Computed values

Task: estimate the r2SCAN+U result for FeP2O7 in P21.
Answer: maximum local spin magnetic moment μ_spin within a sphere 4.05 Bohr magnetons, splitting between spin-up and spin-down bands averaged over the top 1 eV of filled states 0.026 eV and average spin splitting within 1 eV above the conduction band minimum 0.026 eV

Q: What does r2SCAN+rVV10 give for Ba2NiRhSi2 in P-4m2?
A: The maximum local spin magnetic moment μ_spin within a sphere is 0.21 Bohr magnetons.

Task: estimate the r2SCAN+rVV10 result for C4H9FeN2O2S in C2/m.
Answer: maximum local spin magnetic moment μ_spin within a sphere 0.70 Bohr magnetons

Q: What does r2SCAN give for MnAlPa2O8 in C2/m?
A: The maximum local spin magnetic moment μ_spin within a sphere is 3.20 Bohr magnetons.

Task: estimate the r2SCAN+U result for Na4CoO4 in P-1.
Answer: maximum local spin magnetic moment μ_spin within a sphere 2.99 Bohr magnetons

Task: estimate the r2SCAN result for NbFeAs in Pnma.
Answer: maximum local spin magnetic moment μ_spin within a sphere 2.60 Bohr magnetons and energy of the lowest competing magnetic order relative to the lowest altermagnetic order -7.6 meV per magnetic atom

Q: What does r2SCAN give for K3NpMo2O10 in P-1?
A: The maximum local spin magnetic moment μ_spin within a sphere is 1.56 Bohr magnetons.

Task: estimate the r2SCAN result for NaBa2Cu3O6 in Fmmm.
Answer: maximum local spin magnetic moment μ_spin within a sphere 0.59 Bohr magnetons and energy of the lowest competing magnetic order relative to the lowest altermagnetic order -16 meV per magnetic atom

Task: estimate the r2SCAN result for CsAgAlF6 in Pnma.
Answer: maximum local spin magnetic moment μ_spin within a sphere 0.53 Bohr magnetons and energy of the lowest competing magnetic order relative to the lowest altermagnetic order -0.2 meV per magnetic atom

Q: What does r2SCAN give for Mg2CoIrAs2 in Ibam?
A: The maximum local spin magnetic moment μ_spin within a sphere is 1.16 Bohr magnetons.

Q: What does r2SCAN give for EuC2 in I4/mmm?
A: The maximum local spin magnetic moment μ_spin within a sphere is 6.57 Bohr magnetons.

Q: What does r2SCAN+rVV10 give for Ce2SiI2 in P-3m1?
A: The maximum local spin magnetic moment μ_spin within a sphere is 0.98 Bohr magnetons.

Q: What does r2SCAN+U give for KGe2V3O9 in P63/mmc?
A: The maximum local spin magnetic moment μ_spin within a sphere is 1.49 Bohr magnetons and the energy of the lowest competing magnetic order relative to the lowest altermagnetic order is -3.0 meV per magnetic atom.

Q: What does r2SCAN give for FeCo3Zn2 in Cmmm?
A: The maximum local spin magnetic moment μ_spin within a sphere is 2.98 Bohr magnetons.

Q: What does r2SCAN+U give for NiSnF6 in R-3?
A: The maximum local spin magnetic moment μ_spin within a sphere is 1.76 Bohr magnetons.

Q: What does r2SCAN+U give for La2FeAlO6 in R-3?
A: The maximum local spin magnetic moment μ_spin within a sphere is 4.00 Bohr magnetons.

Q: What does r2SCAN+U give for Cs3Li2NpBr9 in P-3m1?
A: The maximum local spin magnetic moment μ_spin within a sphere is 2.98 Bohr magnetons.

Task: estimate the r2SCAN result for CaFe2Si2 in I4/mmm.
Answer: maximum local spin magnetic moment μ_spin within a sphere 2.35 Bohr magnetons

Q: What does r2SCAN give for MgNiPt6 in P4/mmm?
A: The maximum local spin magnetic moment μ_spin within a sphere is 1.03 Bohr magnetons.

Task: estimate the r2SCAN result for Fe2NiB2 in Cmmm.
Answer: maximum local spin magnetic moment μ_spin within a sphere 2.18 Bohr magnetons

Q: What does r2SCAN+rVV10 give for LaGdH2Cl4 in P-6m2?
A: The maximum local spin magnetic moment μ_spin within a sphere is 6.86 Bohr magnetons.

Task: estimate the r2SCAN+U result for Li4BiMnO6 in C2.
Answer: maximum local spin magnetic moment μ_spin within a sphere 3.33 Bohr magnetons

Q: What does r2SCAN give for Ca2CrPt7P3 in I-4m2?
A: The maximum local spin magnetic moment μ_spin within a sphere is 3.50 Bohr magnetons.

Q: What does r2SCAN give for PuSn2 in I41/amd?
A: The maximum local spin magnetic moment μ_spin within a sphere is 5.16 Bohr magnetons and the energy of the lowest competing magnetic order relative to the lowest altermagnetic order is -31 meV per magnetic atom.